Computed values

compound	space group	case	theory	remark	result
ordered Hf0.5Zr0.5O2	No. 7	defect pair of the H interstitial and the H interstitial (H_i–H_i), polar orthorhombic phase, Hf and Zr in alternate (001) planes, charge -2, atom: Zr with 2 H at 1.91 to 1.96 Å and 7 O at 2.09 to 2.75 Å, 1.9 Å from the defect	r2SCAN	-	QTAIM atomic charge of Zr in the ground state 2.51 e; Δq_Bader(Zr) relative to the pristine bulk -0.16 e
monoclinic ZrO2	No. 14	defect pair of an O monovacancy and a Mg atom occupying a Zr lattice site (VO–MgZr), charge 0, on the O site with 3 Zr at 2.05 to 2.16 Å, atom: Zr with 6 O at 2.04 to 2.23 Å, 2.3 Å from the defect	r2SCAN	-	QTAIM atomic charge of Zr in the ground state 2.60 e; Δq_Bader(Zr) relative to the pristine bulk -0.06 e
orthorhombic-phase Hf0.5Zr0.5O2 with TiN(111) top and bottom electrodes	-	Zr atom (bonded to 7 O at 2.02 to 2.36 Å; 5.3 Å into the orthorhombic Hf0.5Zr0.5O2 from the electrode's outer plane that the polarization points away from) (the lower in binding energy of 2 such) in a stack	r2SCAN	one small model of the interface; the stack's own moments are left out	zirconium net charge from Bader partitioning of the ground-state density 2.69 e
clean (-111)-oriented monoclinic HfO2 surface	-	Zr atom (bonded to 4 Cl, and to 2 O of the surface) of intact adsorbed ZrCl4, θ = 0.76 nm⁻²	r2SCAN on r2SCAN+rVV10 geometries	partly dissociated, with a bond stretched by over 18%	atoms-in-molecules (AIM) charge on Zr in the ground state 2.48 e; final-state partial charge on Zr from Bader analysis, including the charge of the core hole 2.42 e; screening electrons gained by the adsorbate with the core hole (Bader count, which overstates charge transfer) 0.47
TiN(001)/m-ZrO2(010)/TiN(001) stack	-	Zr atom (bonded to 5 O at 1.94 to 2.24 Å; 3.1 Å into the monoclinic ZrO2(010) from the electrode's outer plane) in a stack	r2SCAN	one small model of the interface; the stack has a lower, rebuilt form; the stack's own moments are left out	zirconium net charge from Bader partitioning of the ground-state density 2.64 e; electron accumulation on the atom upon its core ionization, counted over bands within approx. 1 eV of the Fermi level 0.76
hydroxylated α-Al2O3(0001), with 15.3 bridging OH per nm²	-	Zr atom (bonded to 4 F, and to 3 O of the surface) of intact adsorbed ZrF4, coverage 0.73 per nm²	r2SCAN on r2SCAN+rVV10 geometries	-	atoms-in-molecules (AIM) charge on Zr in the ground state 2.78 e; final-state partial charge on Zr from Bader analysis, including the charge of the core hole 2.91 e; screening electrons gained by the adsorbate with the core hole (Bader count, which overstates charge transfer) 0.33